Calculated properties

LDA on r²SCAN+rVV10 geometries gives a substrate-free Hf0.5Zr0.5O2 film 8 cation layers thick, cut parallel to the (100) plane of the tetragonal P42/nmc crystal (2 H2O adsorbed on each side of the slab per 37 Å² cell, Hf and Zr on alternating planes, indexed to a 3.6 × 3.6 × 5.2 Å bulk cell) (remark: not checked against measurements; sensitive to the arrangement of H) an abs. face-to-face vacuum-level offset of 0.00 eV.
optB88-vdW//rev-vdW-DF2 gives the (CH3)3CNH2 adsorbate on Cu(111) (remark: the same calculation in rev-vdW-DF2 missed its lab check) an adsorption energy (negative values indicate binding) of -0.99 eV and a formation energy referenced to gas-phase CH4, NH3 and H2 of 1.61 eV.
rev-vdW-DF2 gives formation of cyclo[CCCH2CH2CCCH2CH]* and H* from cyclo[CCCH2CH2CCCH2CH2]* on the Ir(211) facet (remark: not checked against measurements) a ΔE_r (each adsorbed species calculated separately) of -0.48 eV.
TASK on r²SCAN geometries gives SnO2:Hf (P42/mnm, 3.12% of Sn sites, [Hf] = 8.6×10²⁰ cm⁻³) (neutral dopants in a periodic supercell, undoped r2SCAN lattice parameters, without SOC) (remark: the same calculation in HSE06 missed its lab check) a calculated doping-induced band gap change between the host-like band edges of 0.119 eV.
DFT-r2SCAN gives an O atom (bonded to 4 In; 3.14 Å from the defect) at an O vacancy (charge 0; the missing O was bonded to 1 In, 1 Ga and 1 Zn; nearest metals In at 1.4 Å, Zn at 1.9 Å, Zn at 2.7 Å, Ga at 3.1 Å and In at 3.4 Å) in amorphous In-Ga-Zn oxide (In:Ga:Zn = 4:2:3) (remark: not checked against measurements; a learned potential made the glass; with the core hole its sign may differ) an initial-state chemical shift of the O 1s binding energy from its mean in the defect-free film of 0.17 eV and an initial-state chemical shift of the O 1s XPS binding energy from the same atom's defect-free value of -0.16 eV.
RPA+rSE@PBEsol//r²SCAN+rVV10 predicts that HfCl4 adsorbed on α-cristobalite SiO2(101) with 4.9 Cl per nm² (associative (non-dissociative) adsorption at 0.61 nm⁻²) (remark: not checked against measurements) has an E_ads (negative for stable adsorption) of -0.40 eV.
transition-state theory on HSE06-D3(BJ)//r²SCAN+rVV10 gives SiCl4 adsorbed on silicon (100) surface, 2×1 dimer reconstruction, with one chlorine atom on each dimer atom (10 Pa gas pressure, 1.18 nm² cell) (remark: not checked against measurements) a log10(equilibrium coverage) of the molecularly adsorbed species at 250 °C, as a fraction of sites and with reactions neglected of -9.0.
PBEsol on rescaled r²SCAN geometries predicts that a free-standing 0.58 nm diameter [2-1-10] nanowire of MoP in P-6m2 (6 atoms per repeat, as Mo3P3) (remark: functionals differ widely on its moments; its moments gain little, and may vanish with more k-points) has a maximum magnetic moment per atomic site of 0.00 μ_B.
r²SCAN+rVV10 gives yttrium-doped ZrO2, antipolar orthorhombic phase (Pbca), 6.25% of cation sites doped, 1.56% of oxygen sites vacant as compensation (Zr30Y2O63 SQS supercell, one configuration, matched to the polar phase's (111) plane at -3% biaxial strain, own lowest-energy orientation) (remark: not checked against measurements) a relative energy (polar Pca2_1 film = 0) of -10.1 meV per formula unit.
HSE06 on r²SCAN geometries gives F-43m GaAs containing 8.1×10²⁰ cm⁻³ of C_As defects (3.7% of As sites) (neutral dopants in a periodic supercell, undoped r2SCAN lattice parameters, without SOC) (remark: this method missed its lab check) a blue shift of the absorption edge of 0.221 eV, a hole conductivity effective mass of 0.414 m_e and a bare plasma energy of 1.65 eV.
r²SCAN+rVV10//rev-vdW-DF2 gives CH3CH(CH2)CH3 on Al-terminated Al3Ti(110) (remark: the same calculation in rev-vdW-DF2 missed its lab check) a formation energy (reference species: CH4(g), H2(g)) of 2.62 eV.
DFT-PBEsol predicts that perovskite CaTiO3 with 1 Mg for Ti and 2 La for Ca in 8 formula units (lowest arrangement found, stress-free, space group P1) (remark: not checked against measurements) has a frequency of the lowest optical mode at Γ in the 40-atom cell without LO-TO splitting of 75 cm-1 and an ω_max(Γ) (optical modes, 40-atom cell, no LO-TO splitting) of 781 cm-1.
DFT-r2SCAN gives an O atom (bonded to 1 Ga and 3 Zn; 2.69 Å from the defect) at an O vacancy holding one H (charge +1; as H on metal; the missing O was bonded to 1 In, 2 Ga and 1 Zn; nearest metals Ga at 1.8 Å, Zn at 1.9 Å, In at 2.6 Å, Ga at 2.9 Å and Ga at 3.3 Å) in amorphous oxide with a metal composition of In:Ga:Zn = 1:3:6 (remark: such values missed their lab check; a learned potential made the glass; includes a lasting rearrangement of the glass) a C_Q (e²qQ/h) of ¹⁷O of -2.60 MHz and an asymmetry parameter of the nuclear quadrupole interaction of 0.46.
PBEsol on r²SCAN+rVV10 geometries predicts that perovskite CaTiO3 with 1 La for Ca and 1 Al for Ti in 8 formula units (one quasi-random cell, stress-free, space group P1, pseudocubic axes a ≤ b ≤ c) (remark: not checked against measurements) has an avg. Ti Born effective charge (BEC, aa component) of 6.65 e, a bb component of the Born effective charge tensor averaged over Ti sites of 6.69 e, an average Born effective charge of Ti along the c axis of 6.62 e, an avg. Al Born effective charge (BEC, aa component) of 3.92 e, a bb component of the Born effective charge tensor averaged over Al sites of 3.93 e and an average Born effective charge of Al along the c axis of 3.89 e.
DFT-r2SCAN predicts that an In atom (bonded to 6 O; 3.73 Å from the defect) at an O vacancy holding one H (charge -1; as H on metal; the missing O was bonded to 2 In and 1 Zn; nearest metals In at 1.6 Å, In at 1.8 Å, Zn at 2.3 Å, In at 3.2 Å and In at 3.3 Å) in amorphous In-Zn oxide (In:Zn = 1:1) (remark: not checked against measurements; a learned potential made the glass; the structure isn't a minimum in HSE06; it may ionize in a larger cell; metals trap two of the electrons, and in HSE06 such forms are almost never as stable as charge +1; without the cell's charged background, about 0.2 eV higher per unit of positive charge; with the core hole its sign may differ) has an initial-state chemical shift of the In 1s binding energy from its mean in the defect-free film of -0.01 eV and an initial-state chemical shift of the In 1s XPS binding energy from the same atom's defect-free value of 0.28 eV.
DFT-HSE06 gives N replacing O adjacent to a vacant In site in IGZO (InGaZnO4) in P2/m (Ga and Zn ordered in rows, charge 0, spin 1, on the In site with 6 O at a mean 2.19 Å and the O site with 1 Ga and 3 In at a mean 2.15 Å, about C1 symmetry, nucleus: N with 1 O at 1.23 Å, 1 Zn at 2.13 Å and 2 In at 2.36 to 2.45 Å, part of the defect and with the most spin) a net p-electron spin within the atom's projector augmented-wave sphere of 0.542 electrons.
r²SCAN-D4/SMD//B3LYP-D4 with no outer waters predicts that the aqueous conversion of [La(C6H4O2)(H2O)7]⁺ (capped square antiprismatic, singlet, ligand bound by 2 phenolic O) to [La(C6H4O2)(H2O)6]⁺ (dodecahedral, singlet, ligand bound by 2 phenolic O) (balanced by liquid water; ligand, in any protonation state: catecholate) (remark: not checked against measurements) has a ΔG°(25 °C) of 4.2 kJ/mol.
harmonic transition-state theory on r²SCAN+rVV10//rev-vdW-DF2 gives the O2(a) → 2 O(a) step on a NbSi2(10-12) slab with Si termination (remark: the same calculation in rev-vdW-DF2 missed its lab check on barriers; the surface itself rearranges; it probably has a faster way to split; no saddle, as the path falls straight to the products) a log10(k_rev/s⁻¹) at 300 °C, per site at unit coverages of -33.5.
rev-vdW-DF2 predicts that cyclo[CH(SiH3)CHCHCHCH] adsorbed on Si-terminated hexagonal MoSi2(10-11) (remark: this method missed its lab check on binding energies) has a free energy of adsorption with harmonic vibrational contributions at 200 °C and 10 Pa of 0.19 eV, a free energy of adsorption with harmonic vibrational contributions at 300 °C and 10 Pa of 0.47 eV and a free energy of adsorption with harmonic vibrational contributions at 400 °C and 10 Pa of 0.75 eV.
DFT (LDA) predicts that P42/nmc tetragonal HfO2 containing 6.25% aluminum and 6.25% niobium on the metal sites (Hf28Al2Nb2O64 SQS supercell, one configuration, matched to the polar phase's (001) plane at +2% biaxial strain, own lowest-energy orientation) (remark: not checked against measurements; the tetragonal cell is distorted, and is tetragonal only on average) has a smallest pseudocubic lattice constant of 4.963 Å, a pseudocubic lattice parameter b_pc, with a_pc ≤ b_pc ≤ c_pc of 5.040 Å and a largest pseudocubic lattice parameter of 5.282 Å.
r²SCAN+rVV10 predicts that ZrCl4 on clean RuAl(110) (associative (non-dissociative) adsorption at 1.00 nm⁻²) has a shortest bond from adsorbate Cl to surface Ru of 2.52 Å, a shortest bond from adsorbate Zr to surface Ru of 2.31 Å and a largest Zr-Cl bond length change upon adsorption of 0.324 Å.
ωB97X-D3(BJ) gives gaseous Nb(NtBu) (name: (tert-butylimido)niobium) a charge on the Nb atom from Hirshfeld population analysis (HPA) of 0.30 e, a Hirshfeld (stockholder) charge of the t-BuN moiety of -0.30 e, a Hirshfeld spin population ρ_spin(Nb) of 3.07 and a spin population on the N-t-Bu fragment from Hirshfeld analysis of -0.08.
r²SCAN ΔSCF on r²SCAN+rVV10 geometries gives a surface Al atom (bonded to 6 Ni and 4 Al, and to O of the adsorbate; level with the adsorbate-free surface's top heavy atom; one of 2 alike) beside intact adsorbed OH on pristine NiAl(110) (surface coverage 1.08 nm⁻²) (remark: its lab check passed, but had no case like this) a XPS chemical shift of Al 2p3/2 from the substrate component of 0.49 eV, an initial-state contribution to the Al 2p3/2 core-level shift relative to the substrate peak of 0.62 eV and a relaxation contribution to the Al 2p3/2 chemical shift with respect to the substrate peak of -0.13 eV.
PBEsol on rescaled r²SCAN geometries gives an excess oxygen atom in a-WN (no ZPVE, mean of per-cell values) (remark: not checked against measurements; the glass itself settled at a site, which makes this unsure; a learned potential made the glass) an energy of solution per solute atom at the most favorable site with respect to gas-phase triplet O2 of -2.47 eV.